Calculated properties

hybrid DFT (HSE06) run on V_O near the a-Al2O3/bixbyite-In2O3(001) interface, 0.1 Å into the bixbyite In2O3 from interface 2, total charge 0, reaction: the O vacancy + H2 → 2 H on its cations (remark: one path at one site in one model; may include a change elsewhere in the stack; not checked against measurements) finished: energy of the initial state with respect to the neutral site plus free H2 = 0.98 eV, final-state energy relative to the isolated neutral site and gas-phase H2 = 0.42 eV
optB88-vdW//rev-vdW-DF2 run on elementary step MoO2(C2H4)Cl* + * → MoO2Cl* + C2H4* on Mo(110) (remark: this method puts whole depositions too far uphill) finished: energy change of the surface reaction, each species adsorbed on its own = -0.23 eV
ωB97M-V//ωB97X-D3(BJ) run on vapor-phase ligand metathesis of VOCl3 with AlH3 giving VH(O)Cl2 and AlH2Cl (remark: not checked against measurements) finished: ΔH_rxn at 298 K = -43.9 kJ/mol, molar Gibbs energy change on reaction at 100 °C and a pressure of 1 bar = -54.7 kJ/mol, molar Gibbs energy change on reaction at 200 °C and a pressure of 1 bar = -57.6 kJ/mol, molar Gibbs energy change on reaction at 300 °C and a pressure of 1 bar = -60.4 kJ/mol, molar Gibbs energy change on reaction at 400 °C and a pressure of 1 bar = -63.3 kJ/mol
r2SCAN+rVV10 run on SiO2(101) surface (α-cristobalite) bearing 4.9 OH/nm² as single silanols, reaction O-H* + SiMe3(OMe) → O-SiMe2(OMe)* + CH4 (first ligand exchange), 1.63 nm² cell finished: ZPE correction to the activation barrier, relative to the adsorbed state = -0.10 eV, ZPE(TS) − ZPE(separated reactants) = -0.08 eV, zero-point energy correction to the adsorption energy before reaction = 0.01 eV, zero-point energy correction to the reaction energy from the separated reactants to the separated products = -0.03 eV
CCSD(T)//ωB97X-D3(BJ) run on gas-phase dissociative electron attachment e⁻ + SiH2(nBu) → SiH2 + nBu⁻ (remark: not checked against measurements) finished: thermodynamic threshold (T = 0 K) = 2.58 eV
DFT (r2SCAN) run on a-In-Zn-O (cation ratio In:Zn = 1:2), In atom (neighbours O at 2.03, 2.13, 2.16 and 2.54 Å; nearest metal Zn at 3.02 Å; 1.86 Å from the defect) with the most spin in its sphere at an O vacancy (charge +1; the missing O was bonded to 4 In; nearest metals In at 1.9 Å, In at 2.0 Å, In at 2.5 Å, Zn at 2.9 Å and In at 3.0 Å) (remark: a learned potential made the glass; it may ionize in a larger cell; this form is never the stable one in HSE06) finished: s-orbital spin population in the atom's PAW sphere = 0.084 electrons, spin-up minus spin-down p occupancy of the atom's PAW sphere = 0.057 electrons, d spin density integrated over the atom's PAW sphere = 0.006 electrons
r2SCAN with semicore states run on amorphous InGaZnO4 of low density (5.24 g/cm³), O atom (bonded to 2 In and 1 Ga at 1.83 to 2.13 Å) (the lower in coupling of 2 such), defect-free, quenched sample 1 (remark: such values missed their lab check; a learned potential made the glass) finished: C_Q(¹⁷O) = 4.25 MHz
r2SCAN+rVV10 run on zb-Al0.83Sc0.17N:La with La on 8.33% of cation sites, stress-free, one quasi-random Al36Sc8La4N48 cell finished: effective CN of N = 3.6, mean N bond length = 1.937 Å
a collision-limit estimate on PBE0-D3(BJ) with Lindemann falloff run on gas-phase reaction Co(CO)4 → Co(CO)3 + CO (remark: not checked against measurements) finished: upper bound on the rate constant as log10(k/s⁻¹), 300 °C, 100 Pa N2 = 4.2
r2SCAN+rVV10 run on coherently strained Mo film on bare MgO(100) finished: ε∥ vs. own bcc (100) (+ tensile, − compressive) = -5.6 %
transition-state theory on r2SCAN-D4//PBE0-D3(BJ) run on the gas-phase reaction Si(NHMe)(NMe2)3 → SiH(NMe2)3 + HN=CH2 (remark: not checked against measurements) finished: log10 k_uni (s⁻¹) in the high-pressure limit at 200 °C = -22.6, log10 k_uni (s⁻¹) in the high-pressure limit at 300 °C = -16.5, log10 k_uni (s⁻¹) in the high-pressure limit at 400 °C = -12.2
optB88-vdW//rev-vdW-DF2 run on conversion of adsorbed RhCl(PF3)2 and adsorbed silicon into adsorbed Rh(PF3)2 and adsorbed SiCl on Rh(211) (remark: the same calculation in rev-vdW-DF2 missed its lab check; a bond is so stretched that an adsorbate may be little more than its pieces; the barrier may be far too high, as the path may not begin at the reactant's lowest pose; only an estimate, as no saddle converged; further bonds break past the saddle) finished: reaction barrier referenced to the separately adsorbed reactants = 1.15 eV